Relaxed structures from a DFT study of these cases:
- HfCl4 adsorbed on a full inhibitor layer of butylphosphonic acid (bound by BuPO3H2 → PC4H10O3* + ½ H2; 5.2 per nm²) on bare cubic TaN(100), distorted
- the reaction [C4H9O3P]H* + HfCl4 → [C4H9O3P]HfCl3* + HCl at a full inhibitor layer of butylphosphonic acid (bound by BuPO3H2 → PC4H10O3* + ½ H2; 5.2 per nm²) on bare cubic TaN(100), distorted
- the reaction HfCl4 → HfCl3* + Cl* at a full inhibitor layer of butylphosphonic acid (bound by BuPO3H2 → PC4H10O3* + ½ H2; 5.2 per nm²) on bare cubic TaN(100), distorted
- HfCl4 adsorbed on a full inhibitor layer of butylphosphonic acid (bound by BuPO3H2 → PC4H10O3* + ½ H2; 5.2 per nm²), less one molecule per cell, on bare cubic TaN(100), distorted
- the reaction [C4H9O3P]H* + HfCl4 → [C4H9O3P]HfCl3* + HCl at a full inhibitor layer of butylphosphonic acid (bound by BuPO3H2 → PC4H10O3* + ½ H2; 5.2 per nm²), less one molecule per cell, on bare cubic TaN(100), distorted

They can include metastable forms and reference structures, such as a clean host or a free molecule. Learned potentials proposed many of the starting structures, and made any amorphous part.

A slab (C28Cl4H70HfN48O21P7Ta48), relaxed in r2SCAN+rVV10 with the first 32 atoms held:
227
Lattice="12.4087 0 0 0 12.4087 0 0 0 30" pbc="T T F"
N 0 0 6
N 3.102 0 6
N 6.204 0 6
N 9.306 0 6
Ta 1.551 1.551 6
Ta 4.653 1.551 6
Ta 7.755 1.551 6
Ta 10.858 1.551 6
N 0 3.102 6
N 3.102 3.102 6
N 6.204 3.102 6
N 9.306 3.102 6
Ta 1.551 4.653 6
Ta 4.653 4.653 6
Ta 7.755 4.653 6
Ta 10.858 4.653 6
N 0 6.204 6
N 3.102 6.204 6
N 6.204 6.204 6
N 9.306 6.204 6
Ta 1.551 7.755 6
Ta 4.653 7.755 6
Ta 7.755 7.755 6
Ta 10.858 7.755 6
N 0 9.306 6
N 3.102 9.306 6
N 6.204 9.306 6
N 9.306 9.306 6
Ta 1.551 10.858 6
Ta 4.653 10.858 6
Ta 7.755 10.858 6
Ta 10.858 10.858 6
N 4.652 1.363 8.09
N 10.898 1.37 8.085
N 1.558 1.731 8.109
N 7.691 1.721 8.068
Ta 9.451 3.057 8.122
N 1.595 4.463 8.107
N 7.79 4.492 8.083
N 10.824 4.798 8.119
N 4.615 4.859 8.064
Ta 2.912 6.233 8.149
Ta 9.143 6.241 8.133
N 4.677 7.557 8.073
N 10.904 7.58 8.092
N 7.709 7.932 8.094
N 1.511 7.951 8.067
Ta 9.461 9.271 8.146
N 1.568 10.65 8.074
N 7.766 10.697 8.093
N 4.623 11.041 8.085
N 10.819 11.016 8.08
Ta 2.892 12.394 8.121
Ta 9.135 0.029 8.152
Ta 3.32 3.099 8.162
Ta 6.04 3.126 8.227
Ta 0.171 6.193 8.187
Ta 3.284 9.284 8.163
Ta 6.026 9.315 8.205
Ta 0.154 12.375 8.185
Ta 12.27 3.103 8.275
Ta 6.347 6.195 8.272
Ta 12.266 9.317 8.295
Ta 6.325 12.403 8.306
Ta 1.489 1.586 10.181
Ta 1.473 4.61 10.183
N 3.042 0.017 10.298
Ta 4.704 1.53 10.297
Ta 7.769 1.483 10.264
Ta 10.908 1.66 10.269
N 9.27 3.158 10.31
Ta 4.725 4.622 10.276
Ta 10.939 4.564 10.304
Ta 7.642 4.746 10.283
N 3.081 6.136 10.346
N 9.303 6.198 10.327
Ta 7.67 7.72 10.283
Ta 1.521 7.76 10.274
Ta 4.63 7.781 10.29
Ta 10.895 7.788 10.281
N 3.082 9.362 10.345
Ta 1.466 10.813 10.297
Ta 10.958 10.801 10.287
Ta 4.703 10.909 10.299
Ta 7.682 10.879 10.286
N 9.361 12.37 10.338
N 12.382 0.056 10.409
N 3.101 3.086 10.403
N 0.005 6.187 10.409
N 6.174 9.31 10.422
N 9.301 9.304 10.353
N 6.269 3.056 10.456
N 6.098 6.259 10.494
N 0.029 9.242 10.541
N 6.22 0.018 10.559
N 0.084 3.089 10.682
O 1.747 7.747 12.344
O 4.52 1.28 12.367
O 8.062 1.579 12.391
O 10.623 1.645 12.385
O 4.888 4.584 12.419
O 10.905 4.877 12.375
O 10.847 7.476 12.425
O 4.335 7.765 12.395
O 7.679 8.002 12.374
O 7.709 10.593 12.418
O 1.329 10.847 12.422
O 11.162 10.976 12.405
O 4.532 11.099 12.382
O 7.455 4.765 12.452
H 11.879 0.975 13.037
H 3.67 5.392 13.13
P 3.027 7.469 13.126
P 0.069 11.287 13.149
P 9.344 1.424 13.207
H 6.762 2.316 13.248
P 6.179 4.412 13.238
P 10.699 6.145 13.191
H 10.017 8.684 13.21
P 7.937 9.27 13.179
P 4.729 12.402 13.164
H 8.575 5.724 13.275
H 9.826 11.722 13.299
H 6.809 11.836 13.287
O 0.195 0.421 13.448
O 3.002 5.964 13.601
O 9.402 9.251 13.749
O 6.288 2.967 13.823
O 6.17 12.379 13.811
O 9.416 0.004 13.88
O 9.283 6.084 13.874
H 3.295 2.767 13.979
H 9.385 3.554 14.146
H 2.624 12.259 14.147
H 0.372 6.528 14.208
H 3.165 9.458 14.339
H 5.893 9.518 14.262
H 6.186 6.453 14.359
C 3.624 0.002 14.561
C 9.345 2.55 14.58
C 11.832 6.124 14.576
C 2.903 8.435 14.632
C 6.894 9.271 14.631
H 1.839 2.103 14.696
C 6.022 5.424 14.697
H 0.061 9.463 14.65
H 12.01 5.066 14.798
C 12.294 10.537 14.766
C 2.86 2.43 14.925
H 1.837 8.451 14.882
H 11.457 2.461 15.043
H 4.972 5.363 14.996
H 6.868 8.23 14.965
H 11.225 10.648 14.981
H 8.382 2.458 15.085
H 3.881 11.513 15.133
H 7.712 11.126 15.426
C 3.656 1.244 15.46
H 2.277 4.432 15.55
H 4.692 1.551 15.636
C 10.498 2.318 15.556
H 7.973 5.191 15.61
H 4.766 7.915 15.603
H 11.169 7.907 15.625
C 11.344 6.846 15.832
C 3.7 7.951 15.839
C 7.324 10.175 15.798
H 1.75 10.864 15.818
H 0.659 12.236 15.839
H 10.484 1.276 15.897
C 2.828 3.571 15.933
C 6.922 5.044 15.873
C 0.698 11.144 15.907
H 6.796 3.979 16.091
H 10.37 6.44 16.123
H 3.403 6.922 16.075
H 3.842 3.904 16.177
H 9.267 9.325 16.175
H 3.242 0.957 16.437
H 10.454 4.284 16.428
H 6.428 10.428 16.378
C 8.349 9.533 16.73
C 10.42 3.243 16.765
H 0.821 7.274 16.785
H 3.799 9.857 16.842
H 2.369 3.253 16.874
H 6.609 6.918 16.878
Cl 7.163 1.218 17.003
C 12.322 6.694 16.993
H 0.236 5.649 17.058
C 6.59 5.851 17.12
H 7.973 8.561 17.072
C 3.476 8.832 17.063
H 0.108 3.085 17.288
H 9.447 3.115 17.252
H 2.4 8.893 17.262
H 0.219 9.618 17.342
C 0.174 10.71 17.269
H 11.522 10.975 17.344
H 5.562 5.631 17.43
H 9.058 11.376 17.63
C 11.538 2.975 17.761
C 8.656 10.408 17.938
H 8.574 5.85 17.986
H 11.472 1.955 18.151
H 5.278 8.367 18.182
C 7.553 5.574 18.263
C 11.711 7.118 18.322
H 11.289 8.125 18.262
C 4.193 8.325 18.306
H 0.907 0.021 18.364
H 2.005 11.053 18.378
C 0.951 11.339 18.416
H 7.561 4.511 18.522
H 3.923 7.286 18.514
H 7.75 10.597 18.523
H 11.497 3.659 18.611
H 10.899 6.443 18.603
H 9.384 9.936 18.601
Hf 6.051 1.273 19.018
Cl 4.716 3.155 19.135
H 0.038 7.11 19.128
H 7.285 6.131 19.163
H 3.938 8.92 19.183
Cl 4.75 11.78 19.189
H 0.557 11.034 19.387
Cl 7.619 1.331 20.709

A slab (C28Cl4H70HfN48O21P7Ta48), relaxed in r2SCAN+rVV10 with the first 32 atoms held:
227
Lattice="12.4087 0 0 0 12.4087 0 0 0 30" pbc="T T F"
N 0 0 6
N 3.102 0 6
N 6.204 0 6
N 9.306 0 6
Ta 1.551 1.551 6
Ta 4.653 1.551 6
Ta 7.755 1.551 6
Ta 10.858 1.551 6
N 0 3.102 6
N 3.102 3.102 6
N 6.204 3.102 6
N 9.306 3.102 6
Ta 1.551 4.653 6
Ta 4.653 4.653 6
Ta 7.755 4.653 6
Ta 10.858 4.653 6
N 0 6.204 6
N 3.102 6.204 6
N 6.204 6.204 6
N 9.306 6.204 6
Ta 1.551 7.755 6
Ta 4.653 7.755 6
Ta 7.755 7.755 6
Ta 10.858 7.755 6
N 0 9.306 6
N 3.102 9.306 6
N 6.204 9.306 6
N 9.306 9.306 6
Ta 1.551 10.858 6
Ta 4.653 10.858 6
Ta 7.755 10.858 6
Ta 10.858 10.858 6
N 4.685 1.377 8.081
N 10.91 1.357 8.068
N 1.549 1.729 8.113
N 7.72 1.747 8.057
N 1.605 4.468 8.111
N 7.814 4.469 8.066
N 4.606 4.849 8.067
N 10.817 4.82 8.107
Ta 0.178 6.187 8.136
N 4.684 7.565 8.083
N 10.883 7.582 8.097
N 1.5 7.95 8.063
N 7.701 7.946 8.09
Ta 6 9.318 8.147
N 1.573 10.655 8.067
N 7.756 10.677 8.092
N 4.643 11.046 8.09
N 10.813 11.036 8.067
Ta 0.174 12.375 8.146
Ta 9.138 0.013 8.194
Ta 3.3 3.09 8.232
Ta 6.056 3.135 8.234
Ta 9.482 3.059 8.155
Ta 2.937 6.242 8.172
Ta 6.378 6.183 8.177
Ta 9.125 6.241 8.165
Ta 3.247 9.291 8.249
Ta 12.218 9.331 8.169
Ta 2.934 12.407 8.163
Ta 6.402 12.406 8.151
Ta 12.26 3.11 8.257
Ta 9.42 9.296 8.305
Ta 1.519 1.604 10.185
Ta 1.499 4.611 10.182
N 12.398 0.032 10.343
Ta 7.829 1.523 10.251
Ta 4.67 1.601 10.275
Ta 10.894 1.659 10.269
Ta 4.709 4.594 10.274
Ta 10.947 4.591 10.295
Ta 7.623 4.67 10.267
N 0.018 6.234 10.329
N 6.146 6.309 10.349
Ta 1.617 7.775 10.277
Ta 4.55 7.814 10.309
Ta 7.792 7.805 10.29
Ta 10.793 7.784 10.283
N 6.166 9.332 10.337
Ta 4.569 10.822 10.277
Ta 7.827 10.811 10.286
Ta 10.85 10.813 10.273
Ta 1.566 10.858 10.273
N 6.222 12.371 10.322
N 9.39 0.001 10.386
N 3.073 0.063 10.379
N 9.285 3.185 10.355
N 3.111 6.116 10.381
N 9.295 6.158 10.359
N 0.019 9.26 10.367
N 6.259 3.019 10.473
N 3.076 3.105 10.521
N 3.036 9.354 10.492
N 0.077 3.093 10.645
N 9.334 9.307 10.574
O 8.064 1.525 12.34
O 4.731 1.285 12.395
O 10.625 1.653 12.389
O 4.885 4.66 12.398
O 7.445 4.746 12.43
O 10.98 4.892 12.366
O 10.856 7.481 12.422
O 1.734 7.722 12.359
O 4.323 7.757 12.42
O 7.638 8.016 12.388
O 7.697 10.602 12.429
O 1.331 10.835 12.386
O 11.162 10.966 12.372
O 4.578 11.097 12.36
H 11.861 0.978 13.015
H 3.656 5.396 13.141
P 0.07 11.289 13.104
P 9.319 1.417 13.182
H 5.75 2.329 13.219
P 6.164 4.454 13.228
H 8.595 5.694 13.227
P 10.722 6.147 13.185
P 3.013 7.462 13.152
H 10.011 8.691 13.203
P 7.926 9.279 13.196
P 4.796 12.365 13.174
H 9.807 11.717 13.3
O 0.206 0.423 13.384
H 6.866 11.827 13.35
O 2.999 5.96 13.637
O 6.146 3.012 13.825
O 9.293 6.057 13.836
O 9.396 9.247 13.752
O 9.421 0.006 13.883
H 3.217 2.749 13.915
O 6.186 12.287 13.904
H 2.633 12.287 14.034
H 9.333 3.55 14.108
H 0.374 6.539 14.231
H 6.344 6.501 14.33
H 5.903 9.542 14.318
H 3.134 9.458 14.352
C 3.612 0.005 14.503
C 9.282 2.55 14.547
C 11.827 6.143 14.59
H 0.072 9.473 14.615
H 1.789 2.076 14.673
C 6.095 5.493 14.672
C 2.885 8.433 14.652
C 6.91 9.291 14.666
C 12.298 10.547 14.726
H 11.997 5.086 14.825
C 2.811 2.416 14.876
H 1.823 8.439 14.915
H 11.229 10.652 14.942
H 11.384 2.437 15.049
H 8.302 2.455 15.017
H 5.041 5.509 14.967
H 6.884 8.252 15.005
H 3.813 11.506 15.082
C 3.627 1.243 15.409
H 7.768 11.136 15.448
H 2.206 4.412 15.496
H 4.657 1.565 15.594
C 10.414 2.324 15.55
H 8.014 5.16 15.617
H 4.765 7.92 15.594
H 11.165 7.94 15.613
C 11.325 6.879 15.832
C 7.365 10.194 15.825
H 1.754 10.898 15.771
H 0.645 12.257 15.793
H 10.376 1.292 15.917
C 2.791 3.57 15.869
C 6.954 5.051 15.858
C 3.704 7.962 15.851
C 0.699 11.165 15.863
H 3.805 3.931 16.068
H 6.779 3.99 16.058
H 10.342 6.485 16.11
H 3.408 6.938 16.104
H 9.303 9.332 16.203
H 3.215 0.948 16.383
H 10.396 4.311 16.374
H 6.477 10.466 16.408
C 10.34 3.279 16.735
H 2.373 3.253 16.829
H 0.796 7.287 16.804
C 8.386 9.545 16.758
H 3.826 9.88 16.829
H 6.679 6.923 16.878
Cl 7.122 1.23 17.005
C 12.284 6.727 17.008
H 0.178 5.677 17.092
C 6.626 5.854 17.11
H 8.006 8.577 17.103
C 3.507 8.858 17.069
H 9.36 3.181 17.214
C 0.187 10.727 17.228
H 0.02 3.099 17.287
H 2.436 8.922 17.291
H 0.257 9.636 17.307
H 11.529 10.968 17.304
H 5.587 5.66 17.399
H 9.094 11.394 17.648
C 11.442 3.015 17.751
H 8.594 5.784 18.009
C 8.694 10.426 17.961
H 5.335 8.402 18.147
H 11.355 2.006 18.162
H 11.268 8.198 18.243
H 0.873 0.061 18.316
C 7.56 5.541 18.268
C 11.664 7.182 18.322
C 4.254 8.363 18.299
H 2.013 11.127 18.327
C 0.951 11.381 18.37
H 7.529 4.478 18.522
H 3.988 7.327 18.525
H 7.789 10.616 18.547
H 11.402 3.719 18.585
H 10.832 6.53 18.6
H 9.424 9.959 18.626
Hf 6.022 1.334 19.024
Cl 4.65 3.191 19.089
H 12.388 7.166 19.139
H 7.294 6.103 19.165
H 4.021 8.968 19.176
H 0.571 11.066 19.344
Cl 4.753 11.825 19.256
Cl 7.596 1.469 20.705

A slab (C28H70N48O21P7Ta48), relaxed in r2SCAN+rVV10 with the first 32 atoms held:
222
Lattice="12.4087 0 0 0 12.4087 0 0 0 27.5" pbc="T T F"
N 0 0 6
N 3.102 0 6
N 6.204 0 6
N 9.306 0 6
Ta 1.551 1.551 6
Ta 4.653 1.551 6
Ta 7.755 1.551 6
Ta 10.858 1.551 6
N 0 3.102 6
N 3.102 3.102 6
N 6.204 3.102 6
N 9.306 3.102 6
Ta 1.551 4.653 6
Ta 4.653 4.653 6
Ta 7.755 4.653 6
Ta 10.858 4.653 6
N 0 6.204 6
N 3.102 6.204 6
N 6.204 6.204 6
N 9.306 6.204 6
Ta 1.551 7.755 6
Ta 4.653 7.755 6
Ta 7.755 7.755 6
Ta 10.858 7.755 6
N 0 9.306 6
N 3.102 9.306 6
N 6.204 9.306 6
N 9.306 9.306 6
Ta 1.551 10.858 6
Ta 4.653 10.858 6
Ta 7.755 10.858 6
Ta 10.858 10.858 6
N 4.652 1.363 8.089
N 10.9 1.37 8.086
N 1.559 1.73 8.108
N 7.692 1.721 8.067
Ta 9.451 3.057 8.122
N 1.594 4.464 8.108
N 7.789 4.491 8.083
N 10.826 4.798 8.119
N 4.616 4.859 8.066
Ta 9.143 6.239 8.131
N 4.676 7.556 8.074
N 10.901 7.581 8.093
N 7.713 7.932 8.096
N 1.512 7.952 8.066
Ta 9.462 9.274 8.146
N 1.568 10.648 8.074
N 7.765 10.698 8.091
N 4.625 11.041 8.083
N 10.822 11.017 8.08
Ta 2.893 12.392 8.121
Ta 9.137 0.029 8.154
Ta 3.32 3.099 8.161
Ta 6.041 3.125 8.229
Ta 0.171 6.195 8.188
Ta 2.913 6.234 8.15
Ta 3.284 9.285 8.163
Ta 6.026 9.314 8.204
Ta 0.154 12.374 8.188
Ta 12.27 3.103 8.276
Ta 6.347 6.196 8.275
Ta 12.267 9.317 8.296
Ta 6.325 12.403 8.305
Ta 1.492 1.585 10.18
Ta 1.473 4.609 10.184
N 3.043 0.018 10.3
Ta 4.707 1.531 10.294
Ta 7.766 1.484 10.263
Ta 10.908 1.663 10.269
N 9.269 3.159 10.309
Ta 4.727 4.622 10.277
Ta 10.941 4.564 10.304
Ta 7.646 4.747 10.28
N 3.082 6.134 10.348
N 9.303 6.198 10.327
Ta 7.666 7.719 10.284
Ta 1.524 7.757 10.273
Ta 4.63 7.778 10.289
Ta 10.898 7.788 10.281
N 3.083 9.361 10.346
Ta 1.466 10.813 10.297
Ta 10.959 10.8 10.285
Ta 4.703 10.909 10.294
Ta 7.687 10.879 10.282
N 9.362 12.372 10.342
N 12.383 0.058 10.412
N 3.103 3.087 10.404
N 0.006 6.186 10.411
N 6.174 9.31 10.42
N 9.301 9.3 10.354
N 6.271 3.058 10.458
N 6.098 6.257 10.498
N 0.032 9.242 10.543
N 6.221 0.016 10.557
N 0.086 3.088 10.682
O 1.75 7.737 12.346
O 4.533 1.287 12.37
O 8.051 1.578 12.395
O 10.615 1.669 12.392
O 4.898 4.588 12.43
O 7.466 4.765 12.449
O 10.91 4.87 12.38
O 10.843 7.468 12.426
O 4.337 7.757 12.397
O 7.659 8.001 12.384
O 7.715 10.593 12.408
O 1.333 10.847 12.429
O 11.167 10.975 12.408
O 4.532 11.103 12.38
H 11.881 0.985 13.032
H 3.673 5.387 13.141
P 3.03 7.463 13.127
P 0.073 11.295 13.15
P 9.336 1.408 13.201
P 6.192 4.429 13.243
P 10.699 6.138 13.193
H 10.01 8.667 13.205
P 7.935 9.272 13.175
P 4.73 12.405 13.16
H 6.76 2.333 13.267
H 8.579 5.712 13.27
H 9.869 11.712 13.256
H 6.808 11.841 13.283
O 0.199 0.431 13.44
O 3.008 5.959 13.615
O 9.399 9.235 13.747
O 6.306 2.991 13.849
O 6.168 12.372 13.818
O 9.428 12.385 13.839
O 9.282 6.072 13.875
H 3.5 2.787 14.128
H 2.611 12.379 14.126
H 0.358 6.564 14.216
H 9.209 3.499 14.254
H 6.288 6.483 14.336
H 3.206 9.448 14.343
H 5.935 9.676 14.342
C 3.617 0.006 14.551
C 9.316 2.476 14.625
C 11.829 6.135 14.581
C 2.901 8.436 14.629
C 6.067 5.471 14.69
C 6.935 9.356 14.654
H 0.044 9.485 14.676
H 12.033 5.081 14.802
H 1.83 8.488 14.845
C 12.29 10.563 14.777
H 2.007 2.227 14.853
H 11.454 2.602 14.892
H 5.015 5.467 14.987
H 6.848 8.338 15.042
H 11.222 10.688 14.99
C 3.059 2.451 15.071
H 3.787 11.459 15.057
H 8.415 2.24 15.199
H 7.9 11.203 15.253
C 3.752 1.173 15.534
C 10.573 2.328 15.483
H 8.001 5.071 15.583
H 11.096 7.894 15.628
H 4.81 1.378 15.734
H 4.718 7.896 15.682
C 7.533 10.285 15.717
H 10.706 1.277 15.764
H 2.662 4.466 15.784
C 11.322 6.843 15.838
H 1.752 10.872 15.82
H 0.692 12.268 15.815
C 6.947 5.061 15.872
C 3.64 7.927 15.863
C 0.706 11.176 15.906
C 3.15 3.549 16.122
H 10.371 6.395 16.142
H 3.331 6.895 16.064
H 6.707 4.031 16.153
H 8.408 9.797 16.158
H 4.194 3.785 16.348
H 5.666 11.122 16.341
H 3.311 0.861 16.489
H 10.411 4.236 16.459
C 10.519 3.183 16.742
H 6.991 7.003 16.803
H 0.793 7.352 16.755
C 6.54 10.655 16.808
H 3.75 9.793 16.933
H 0.256 3.222 17.039
C 12.322 6.74 16.985
H 2.682 3.237 17.061
H 0.278 5.709 17.051
C 6.748 5.97 17.078
C 3.351 8.784 17.091
H 2.268 8.902 17.194
H 7.465 0.127 17.336
H 9.619 2.931 17.315
H 6.183 9.748 17.309
C 0.179 10.785 17.28
H 5.689 5.968 17.359
H 0.177 9.693 17.37
H 11.54 11.097 17.364
C 11.758 2.995 17.606
C 7.141 11.613 17.826
H 11.835 1.96 17.949
H 8.662 5.561 18.004
H 0.994 0.079 18.343
C 7.601 5.545 18.265
C 11.722 7.152 18.322
H 5 8.089 18.325
H 11.27 8.145 18.268
H 8.015 11.173 18.314
C 3.915 8.198 18.377
H 2.039 11.07 18.359
C 0.997 11.397 18.408
H 11.742 3.64 18.488
H 7.355 4.527 18.578
H 10.937 6.453 18.622
H 3.494 7.207 18.567
H 6.423 11.881 18.603
H 7.457 6.204 19.123
H 0.065 7.169 19.114
H 3.684 8.83 19.238
H 0.605 11.119 19.389

A slab (C28Cl4H70HfN48O21P7Ta48), relaxed in r2SCAN+rVV10 with the first 32 atoms held:
227
Lattice="12.4087 0 0 0 12.4087 0 0 0 30" pbc="T T F"
N 0 0 6
N 3.102 0 6
N 6.204 0 6
N 9.306 0 6
Ta 1.551 1.551 6
Ta 4.653 1.551 6
Ta 7.755 1.551 6
Ta 10.858 1.551 6
N 0 3.102 6
N 3.102 3.102 6
N 6.204 3.102 6
N 9.306 3.102 6
Ta 1.551 4.653 6
Ta 4.653 4.653 6
Ta 7.755 4.653 6
Ta 10.858 4.653 6
N 0 6.204 6
N 3.102 6.204 6
N 6.204 6.204 6
N 9.306 6.204 6
Ta 1.551 7.755 6
Ta 4.653 7.755 6
Ta 7.755 7.755 6
Ta 10.858 7.755 6
N 0 9.306 6
N 3.102 9.306 6
N 6.204 9.306 6
N 9.306 9.306 6
Ta 1.551 10.858 6
Ta 4.653 10.858 6
Ta 7.755 10.858 6
Ta 10.858 10.858 6
N 4.729 7.559 8.047
Ta 9.146 0.069 8.137
N 4.649 1.371 8.092
N 10.922 1.381 8.117
N 1.579 1.713 8.098
N 7.659 1.723 8.086
Ta 9.438 3.034 8.137
N 1.642 4.5 8.111
N 7.824 4.484 8.079
N 10.818 4.78 8.12
N 4.617 4.876 8.062
N 10.936 7.571 8.065
N 1.471 7.949 8.074
N 7.665 7.944 8.071
Ta 5.999 9.346 8.145
N 1.575 10.639 8.073
N 7.786 10.719 8.088
N 4.576 11.033 8.098
N 10.775 11.014 8.067
Ta 2.874 12.389 8.122
Ta 3.324 3.115 8.174
Ta 6.04 3.139 8.242
Ta 0.196 6.175 8.184
Ta 6.379 6.176 8.205
Ta 2.94 6.272 8.179
Ta 9.164 6.264 8.154
Ta 3.252 9.244 8.176
Ta 9.442 9.236 8.169
Ta 0.146 12.371 8.192
Ta 12.353 3.103 8.252
Ta 12.248 9.328 8.262
Ta 6.304 12.401 8.31
Ta 7.733 7.703 10.246
Ta 4.649 7.828 10.244
Ta 10.903 7.78 10.244
N 3.048 0.048 10.263
Ta 4.721 1.523 10.296
Ta 7.78 1.472 10.312
Ta 1.433 1.666 10.3
Ta 10.944 1.67 10.277
N 9.287 3.136 10.344
Ta 1.402 4.525 10.338
Ta 10.956 4.566 10.287
Ta 4.726 4.664 10.277
Ta 7.656 4.705 10.276
N 3.108 6.123 10.332
N 9.336 6.167 10.35
Ta 1.617 7.759 10.299
N 6.203 9.316 10.323
N 3.088 9.42 10.339
Ta 1.446 10.841 10.298
Ta 10.963 10.793 10.268
Ta 4.716 10.927 10.286
Ta 7.687 10.887 10.268
N 9.383 12.369 10.327
N 12.361 0.06 10.429
N 3.13 3.096 10.372
N 0.017 6.208 10.368
N 6.137 6.282 10.403
N 9.3 9.312 10.364
N 6.266 3.053 10.471
N 0.061 9.217 10.488
N 6.232 0.018 10.562
N 12.28 3.067 11.184
O 4.506 7.975 12.295
O 7.594 7.97 12.321
O 4.682 1.252 12.447
O 8.079 1.45 12.357
O 7.481 4.743 12.41
O 4.912 4.757 12.411
O 10.916 7.532 12.363
O 1.958 7.8 12.406
O 7.627 10.535 12.368
O 11.146 10.807 12.376
O 1.29 10.858 12.413
O 4.496 11.094 12.365
O 11.011 4.968 12.49
Cl 1.744 1.619 12.765
O 10.51 1.801 12.871
Cl 1.531 4.778 12.854
H 9.975 8.718 13.032
P 7.883 9.22 13.138
H 9.978 11.583 13.121
H 5.589 2.354 13.162
P 6.191 4.458 13.214
H 8.59 5.727 13.154
P 3.278 7.76 13.18
P 0.011 10.913 13.239
H 6.869 11.675 13.225
P 4.803 12.325 13.214
H 3.868 5.703 13.346
P 10.695 6.298 13.251
P 9.149 1.208 13.406
Hf 12.028 3.197 13.352
O 9.361 9.194 13.646
H 0.597 0.496 13.713
O 6.104 2.998 13.729
O 9.217 6.259 13.72
O 9.392 12.115 13.727
O 6.248 12.191 13.814
O 3.508 6.407 13.942
O 12.354 12.246 14.061
H 0.709 8.948 14.246
H 2.696 9.782 14.282
H 6.063 6.454 14.408
H 0.089 7.226 14.414
H 2.765 12.266 14.44
H 11.397 9.196 14.46
C 12.365 9.682 14.53
H 6.074 9.884 14.48
C 3.291 8.91 14.555
H 4.326 9.253 14.6
C 6.33 5.435 14.702
C 11.731 6.511 14.705
C 6.957 9.276 14.668
C 3.821 12.343 14.703
H 7.467 1.23 14.891
H 8.232 2.791 14.906
H 7.398 5.448 14.947
H 12.258 5.581 14.904
H 6.625 8.261 14.894
C 8.438 1.728 14.96
Cl 10.423 3.871 15.102
H 3.67 2.038 15.154
H 4.095 11.421 15.224
Cl 0.834 2.698 15.443
H 8.246 10.777 15.544
C 4.077 1.134 15.615
H 5.155 1.293 15.736
H 4.47 4.944 15.714
C 7.761 9.844 15.841
C 5.542 4.978 15.927
H 1.846 8.024 15.905
H 10.73 7.983 15.949
C 2.9 8.312 15.909
C 0.161 10.217 15.949
H 10.905 11.584 15.869
C 10.991 6.922 15.982
H 0.979 10.943 15.962
H 10.049 6.375 16.051
H 3.452 7.383 16.064
H 8.567 9.145 16.083
H 5.844 3.959 16.191
C 9.115 1.355 16.277
H 10.189 1.548 16.251
H 8.989 0.284 16.459
H 0.468 9.388 16.592
C 11.332 10.858 16.562
H 10.568 10.088 16.714
H 2.371 0.719 16.848
H 5.489 6.929 16.828
H 2.711 10.225 16.903
H 6.159 10.854 16.851
C 3.439 0.922 16.983
H 8.532 3.22 17.142
C 5.811 5.916 17.101
H 0.412 7.066 17.117
C 3.187 9.256 17.071
H 4.263 9.452 17.1
C 6.901 10.077 17.073
C 11.826 6.62 17.22
H 11.984 5.537 17.273
H 6.894 5.979 17.266
H 6.341 9.164 17.303
H 3.876 0.03 17.449
C 8.483 2.159 17.412
H 3.172 3.015 17.438
H 7.416 1.909 17.482
H 12.338 12.38 17.723
C 3.622 2.128 17.889
C 11.664 11.534 17.884
H 4.684 2.334 18.048
H 8.302 11.384 18.084
H 4.039 5.403 18.241
C 7.726 10.48 18.287
C 5.119 5.483 18.384
H 1.652 8.547 18.434
C 2.735 8.687 18.408
H 10.77 11.913 18.38
C 11.165 7.123 18.494
H 11.037 8.21 18.466
H 10.175 6.675 18.623
H 3.195 7.714 18.595
H 8.435 9.692 18.554
H 12.158 10.838 18.57
H 10.229 2.175 18.684
H 5.479 4.503 18.706
C 9.162 1.954 18.758
H 3.161 1.975 18.866
H 9.059 0.926 19.11
H 5.303 6.19 19.195
H 3.001 9.347 19.235
H 7.093 10.673 19.155
H 11.756 6.88 19.378
H 8.735 2.609 19.52
